Within GGA-PBEsol, La6MoO12 in R-3 is found to have a formation energy of -3.24 eV atom⁻¹.

BaCdBiF in P4/nmm was studied in r²SCAN, where its formation energy equals -1.94 eV atom⁻¹.

Cd3Zn2Se3Te2 in Cm was studied in PBEsol+D3(BJ) (remark: doubtful: it includes the strain energy of another functional's geometry), where its formation energy equals -0.34 eV atom⁻¹.

Within LDA, HfSn2S3Se3 in R3 (remark: doubtful: it includes the strain energy of another functional's geometry) is found to have a formation energy of -0.71 eV atom⁻¹.

ZrV4Ru5 in P4/mmm was studied in MACE-MPA-0 (machine-learned potential), where its formation energy equals -0.30 eV atom⁻¹.

strontium monotelluride in P6_3/mmc was studied in PET-OMAD-S+D3(BJ) (machine-learned potential), where its formation energy equals -1.71 eV atom⁻¹.

AgInBi in Immm was studied in MS1 (remark: doubtful: it includes the strain energy of another functional's geometry), where its formation energy equals 0.02 eV atom⁻¹.

Within r2SCAN+SOC, Mg3In2Ga in Cmmm (remark: doubtful: it includes the strain energy of another functional's geometry) is found to have a formation energy of -0.12 eV atom⁻¹.

LaSeO3F in P2_1/m was studied in GGA-PBEsol, where its formation energy equals -2.41 eV atom⁻¹.

Within GGA-PBEsol, AgNi2GaF8 in Cmmm is found to have a formation energy of -1.77 eV atom⁻¹.

Within GGA-PBEsol, Ba5SrTa2N6 in Amm2 is found to have a formation energy of -0.91 eV atom⁻¹.

Within r2SCAN+D3(BJ), a sheet of Mo2SSeTe2 in C2/m (1 layer) is found to have a formation energy of -0.46 eV atom⁻¹.